YbTaF7 in P21/m
functional: r2SCAN meta-GGA
n-type DOS effective mass: 15 mₑ
conduction-band effective DOS at 300 K: 1.5e+21 cm⁻³
energy separation to the next conduction band: 0.00 eV
VB1–VB2 splitting: 0.00 eV

WMo4 in C2/m
functional: r2SCAN meta-GGA
cell volume per atom: 15.7 A^3/atom

Na2(OH)F in P21/m
functional: r2SCAN+rVV10
cell volume per atom: 10.8 A^3/atom

C10H12F8 in P21/c
functional: r2SCAN+rVV10
occupation n_2p per C atom: 2.6
mean energy of the filled carbon 2p states measured from the valence band edge: -3.73 eV
occupation n_1s per H atom: 0.7
mean energy of the filled hydrogen 1s states measured from the valence band edge: -3.69 eV
occupation n_2p per F atom: 5.4
mean energy of the filled fluorine 2p states measured from the valence band edge: -4.17 eV

CuAlSnSe4 in I-4
functional: r2SCAN+rVV10
elastic modulus c11: 60.5 GPa
elastic modulus c12: 30.7 GPa
elastic modulus c13: 33.7 GPa
elastic modulus c33: 65.3 GPa
elastic modulus c44: 32.6 GPa
elastic modulus c66: 34.1 GPa

LuPt2Si in Pnma
functional: r2SCAN meta-GGA
occupation n_3p per Si atom: 2.9
centroid of the occupied Si 3p PDOS (EF = 0): -4.63 eV

CaTaIr in P4/nmm
functional: r2SCAN meta-GGA
electronic DOS at the Fermi energy: 0.60 per eV per atom

NiRhZn2 in Fm-3m
functional: r2SCAN meta-GGA
shear elastic modulus: 70.3 GPa
Young's modulus of elasticity: 187 GPa
transverse contraction ratio: 0.33
D_calc: 9.72 g/cm3
bulk modulus of elasticity: 184 GPa
universal anisotropy factor AU: 1.5

PaGeO4Cl in C2/m
functional: r2SCAN meta-GGA
occupation n_6d per Pa atom: 1.6
mean energy of the filled protactinium 6d states measured from the valence band edge: -3.31 eV
occupation n_5f per Pa atom: 1.4
mean energy of the filled protactinium 5f states measured from the valence band edge: -2.09 eV
occupation n_4s per Ge atom: 0.6
mean energy of the filled germanium 4s states measured from the valence band edge: -8.01 eV

C4H14Cl2N2S2Te in P-1
functional: r2SCAN+rVV10
principal EFG component Vzz at the Te site: -112 ×10²¹ V/m²
EFG asymmetry (Te): 0.29

Mn15O20Br6 in Fm-3m
functional: r2SCAN+U
bulk modulus B0: 129 GPa

Sc3GaTe6 in Cmc21
functional: HSE06 hybrid DFT
calculated band gap: 1.05 eV

C10H7BrN2O2 in P-1
functional: r2SCAN+rVV10
energy above the convex hull: 346 meV/atom
E_coh per atom: 5.11 eV atom⁻¹
D_calc: 1.90 g/cm3

LaYRh4Sn2 in P-6m2
functional: r2SCAN meta-GGA
bare intraband plasma frequency ħω_p: 3.87 eV
smallest eigenvalue of the unscreened plasma frequency tensor: 3.06 eV
lowest plasmon energy: 12.92 eV
−ε1/ε2 at 633 nm: 0.21
αs (opaque sample): 41 %
visible transmittance T_vis at a film thickness of 10 nm: 27 %

CsFeCr2O8 in P-3
functional: r2SCAN+U shifted to the HSE06 gap
real part of the refractive index at 589 nm with the electric field perpendicular to c: 2.17
refractive index nc at 589 nm: 2.15

Mn7FeO10Cl3 in Fm-3m
functional: r2SCAN+U
saturation magnetization: 0.78 T